formula  symmetry  case  functional  remark  result
InGa4N5  Cm  -  r2SCAN  -  lattice constant a 10.79 Å; lattice constant b 3.247 Å; lattice constant c 7.985 Å; density 6.318 g/cm³; mean distance to the nearest neighbour 1.966 Å; β of the conventional cell 119.4 °
Hf3NiRh2  P4/mmm, #123  -  HSE06  -  computed band gap 0.0 eV
rhodplumsite (Rh3Pb2S2)  -  +0.8% biaxial strain in the (0001) plane  PET-OMAD-S (machine-learned potential)  -  volume 19 Å³ per atom
Sb2AsTe  P2/m, #10  P2/m order with 67% unlike pairs  LDA  doubtful: it includes the strain energy of another functional's geometry  energy relative to the R-3m order 56.77 meV/atom
CdAl2O4  Imma  -  r2SCAN  -  bulk modulus 198 GPa
Sc5SnSe4  I4/m, #87  -  WC  -  density of states within about 0.2 eV of the Fermi level 0.522 states/eV per atom
ordered Mo0.75W0.25Se3  Cm, #8  -  SCAN+rVV10  -  onset of strong absorption (10 per μm) 1.175 eV; reflectance at 589 nm 40.36 %; refractive index at 589 nm 3.502; extinction coefficient at 589 nm 1.794; refractive index at 193 nm 1.149; extinction coefficient at 193 nm 1.435
In5AuSb6  C222, #21  -  PET-MAD-S 1.6 (machine-learned potential)  -  formation energy -0.1 eV per atom
Ag2FeSe2O6  R-3m, #166  -  r2SCAN  not the ground state  density of states within about 0.4 eV of the Fermi level 0.113 states/eV per atom; spin polarisation near the Fermi level -92.25 %; elastic constant C11 155.0 GPa; elastic constant C12 66.80 GPa; elastic constant C13 52.00 GPa; elastic constant C33 83.23 GPa
BeLi2GeSe4  Ama2  -  MACE-MPA-0 (machine-learned potential)  doubtful: it relaxed to a cell whose proportions differ from the given one's by over 8%  volume 24 Å³ per atom
CePt  Cmcm, #63  +1.2% uniaxial strain along [100]  PBEsol  -  longest distance from Pt to its first shell of neighbours 3.166 Å; mean transverse strain -0.442 %
LaAg2GeSb  P4/nmm, #129  -  PBEsol+SOC  -  computed band gap 0.0 eV